DFT results

Formula, Space group, Theory, Formation energy [eV per atom]
Ti2Pb2C, P63/mmc, r2SCAN, -0.44
monoclinic Cr2TaO6, C2/m, r2SCAN+U+rVV10, -2.59
monoclinic Cu2Nb3S6, Cm, PBE, -0.95
SnGeO3, R-3, r2SCAN, -1.67
MgMn6Si6, P6/mmm, r2SCAN, -0.25
rhombohedral Th2OsI2, R-3m, r2SCAN+rVV10, -1.02
cubic Tl2TeCl6, Fm-3m, r2SCAN, -0.97
EuYbPCl, R3m, r2SCAN, -1.92